[r²SCAN] Ca2MnGaO5 (Cm): mean density of states in a window of roughly ±0.4 eV centred on EF = 0.068 states/eV per atom, degree of spin polarisation around EF = 100 %, largest atomic spin magnetic moment = 3.467 Bohr magnetons
[LDA] orthorhombic Y5Ge3 (Fmmm, orthorhombic), neutral interstitial carbon atom (C_i), cell size N_atoms = 32: mean density of states in a window of roughly ±0.4 eV centred on EF = 0.822 states/eV per atom
[rSCAN] beta′-Mg9Si5, bismuth replacing silicon (BiSi) (site 3 of 3), site fraction 1/10: mean density of states in a window of roughly ±0.4 eV centred on EF = 0.213 states/eV per atom
[mBEEF] trigonal Pt3Sn2S3Se7 (P3m1, trigonal), neutral sulfur-on-selenium antisite (SSe) (site 3 of 7), cell size N_atoms = 45: mean density of states in a window of roughly ±0.4 eV centred on EF = 0.103 states/eV per atom
[PBEsol] orthorhombic Ga4Pt3IrSr2 (C222, orthorhombic), tin replacing gallium (SnGa) (site 3 of 3), site fraction 1/12: mean density of states in a window of roughly ±0.4 eV centred on EF = 0.454 states/eV per atom
[optB88-vdW] V5S8 (C2/m) (remark: doubtful: the cells may be in different spin or electronic states, so their differences needn't come from the stated change): mean density of states in a window of roughly ±0.4 eV centred on EF = 0.747 states/eV per atom
[BEEF-vdW] hexagonal Ir3Ti4 (P6_3/m, hexagonal): mean density of states in a window of roughly ±0.4 eV centred on EF = 0.705 states/eV per atom
[HSE06] monoclinic Ge6Si3C (Cm, monoclinic): mean density of states in a window of roughly ±0.4 eV centred on EF = 0.036 states/eV per atom
[PBEsol] monoclinic TiWHf2O8 (C2, monoclinic), neutral missing hafnium atom (VHf), cell size N_atoms = 36: mean density of states in a window of roughly ±0.4 eV centred on EF = 0.261 states/eV per atom, degree of spin polarisation around EF = 4.44 %, net μ_spin per cell = 0.185 Bohr magnetons, largest atomic spin magnetic moment = 0.075 Bohr magnetons
[PBEsol] Cs2TcFCl5 (I4mm) (remark: doubtful: the average over energy may be far from the value at the Fermi level itself, and can even change the other way): mean density of states in a window of roughly ±0.4 eV centred on EF = 0.896 states/eV per atom
[r²SCAN] YRh4NiGa2 (P4/mmm), neutral Ga vacancy (8-fold site), 32-atom cell: mean density of states in a window of roughly ±0.4 eV centred on EF = 0.502 states/eV per atom, degree of spin polarisation around EF = -34.47 %, net μ_spin per cell = 8.352 Bohr magnetons, largest atomic spin magnetic moment = 1.075 Bohr magnetons
[rev-vdW-DF2] monoclinic SnIn2Ni6Sb (P2, monoclinic), lead replacing indium (PbIn) (site 2 of 2), site fraction 1/6: mean density of states in a window of roughly ±0.4 eV centred on EF = 0.602 states/eV per atom
[HSE06] orthorhombic Ni2Co3Ru3 (Pmm2, orthorhombic): mean density of states in a window of roughly ±0.4 eV centred on EF = 0.482 states/eV per atom, degree of spin polarisation around EF = 12.14 %, largest atomic spin magnetic moment = 2.228 Bohr magnetons
[PBEsol] Zn3Al (I4/mmm), neutral Al vacancy, 32-atom cell: mean density of states in a window of roughly ±0.4 eV centred on EF = 0.330 states/eV per atom
[LDA] orthorhombic Sn4IrPd3La2 (C222, orthorhombic): mean density of states in a window of roughly ±0.4 eV centred on EF = 0.610 states/eV per atom
[LDA] Cu3NiTe2Se2 (Cmm2): mean density of states in a window of roughly ±0.4 eV centred on EF = 0.750 states/eV per atom
[r2SCAN+rVV10] cubic RuTiK2O6 (Fm-3m, cubic), neutral missing potassium atom (VK), cell size N_atoms = 40: mean density of states in a window of roughly ±0.4 eV centred on EF = 0.412 states/eV per atom
[PBEsol] monoclinic InLa3Mg2 (C2/m, monoclinic), thallium replacing indium (TlIn), site fraction 1/4: mean density of states in a window of roughly ±0.4 eV centred on EF = 0.964 states/eV per atom
[r2SCAN+SOC] monoclinic Pt2Ta2SiGe (Pm, monoclinic): mean density of states in a window of roughly ±0.4 eV centred on EF = 0.323 states/eV per atom, TaPtGe–TaPtSi mixing energy (P21/m endmembers as reference) = 8.560 meV atom⁻¹
[PBEsol] tetragonal Cu2Y2Mg (P4/mbm, tetragonal): mean density of states in a window of roughly ±0.4 eV centred on EF = 0.866 states/eV per atom
[r2SCAN+SOC] YbCu2 (P63/mmc), Mn substituting for Cu (site 1 of 2), 1 in 24 (remark: doubtful): mean density of states in a window of roughly ±0.4 eV centred on EF = 0.488 states/eV per atom
[PBEsol] Magnéli phase Ti6O11, phosphorus replacing oxygen (PO) (site 1 of 11), site fraction 1/22: mean density of states in a window of roughly ±0.4 eV centred on EF = 0.515 states/eV per atom, net μ_spin per cell = 0.001 Bohr magnetons, largest atomic spin magnetic moment = 0.000 Bohr magnetons, degree of spin polarisation around EF = 26.00 %
[r2SCAN+D4] infinite-layer CuCaO2: mean density of states in a window of roughly ±0.4 eV centred on EF = 0.173 states/eV per atom
[HSE06] tetragonal dititanium carbide (Ti2C) (I4_1/amd, tetragonal), tantalum replacing titanium (TaTi), site fraction 1/16: mean density of states in a window of roughly ±0.4 eV centred on EF = 0.286 states/eV per atom
[HSE06] Ti3Nb2W2N7 (P3m1), Hf substituting for W (site 2 of 2), 25% Hf: mean density of states in a window of roughly ±0.4 eV centred on EF = 0.332 states/eV per atom
[PBEsol] trigonal Sc3C2 (P-3m1, trigonal), neutral missing carbon atom (VC), cell size N_atoms = 35: mean density of states in a window of roughly ±0.4 eV centred on EF = 0.524 states/eV per atom
[HSE12s] Y5Ru2Ga (Fmmm): mean density of states in a window of roughly ±0.4 eV centred on EF = 0.625 states/eV per atom
[PBEsol] monoclinic IrLaSr (P2_1/m, monoclinic), gold replacing iridium (AuIr), site fraction 1/8: mean density of states in a window of roughly ±0.4 eV centred on EF = 0.621 states/eV per atom
[r2SCAN+D3(BJ)] triclinic VHf2S3Se3 (P1, triclinic): mean density of states in a window of roughly ±0.4 eV centred on EF = 0.358 states/eV per atom, degree of spin polarisation around EF = 70.14 %, largest atomic spin magnetic moment = 1.428 Bohr magnetons
[LDA] tetragonal Ti3B2 (P4/mbm, tetragonal), zirconium replacing titanium (ZrTi) (12-fold site), site fraction 1/18: mean density of states in a window of roughly ±0.4 eV centred on EF = 0.958 states/eV per atom
[PBEsol] tetragonal Fe2TbSi2 (I4/mmm, tetragonal) (remark: not the ground state): mean density of states in a window of roughly ±0.4 eV centred on EF = 1.799 states/eV per atom, degree of spin polarisation around EF = -56.69 %, largest atomic spin magnetic moment = 5.968 Bohr magnetons
[rVV10] monoclinic W2Ta2SSe7 (Pm, monoclinic), neutral interstitial copper atom (Cu_i), cell size N_atoms = 24: mean density of states in a window of roughly ±0.4 eV centred on EF = 0.421 states/eV per atom